DFT results

| compound | symmetry | case | theory | remark | result |
|---|---|---|---|---|---|
| monoclinic indium gallium nitride In3GaN4 | Cm | (010)-oriented surface, 8.6 Å thick layer | HSEsol | - | ionisation energy 6.13 eV |
| In6TeSe3S2 | - | freestanding sheet | LDA | doubtful | electron affinity 4.78 eV |
| orthorhombic Fe3Co3IrIn intermetallic | Pmmm | - | r2SCAN | - | density of electronic states g(E) within roughly 0.4 eV on either side of the Fermi level 0.312 states/eV per atom; spin polarisation of the electronic states near the Fermi level -5.26 %; maximum site-projected spin moment 3.172 μB |
| ScTaH2 | Pmmm | neutral C interstitial, 32-atom cell | PBEsol | - | density of electronic states g(E) within roughly 0.4 eV on either side of the Fermi level 0.345 states/eV per atom |
| orthorhombic In3PAsSb | Imm2 | (100)-oriented surface, 6.5 Å thick layer | r2SCAN | - | average nearest-neighbor distance ⟨dNN⟩ 2.635 Å; extent of the slab's atomic coordinates along the surface normal 5.194 Å; min. internuclear distance 2.561 Å |
| monoclinic lithium iron nitride Li3FeN2 | C2/c | - | PBE | - | density of electronic states g(E) within roughly 0.4 eV on either side of the Fermi level 0.354 states/eV per atom; spin polarisation of the electronic states near the Fermi level -40.63 %; maximum site-projected spin moment 0.805 μB |
| CaC2-type BaO2 | - | - | HSE06@PBE | - | calculated Eg^dir 3.976 eV |
| MnP-type IrSi | Pnma | (001) surface, 12.5 Å film | PBEsol | - | surface energy 2.49 J m⁻² |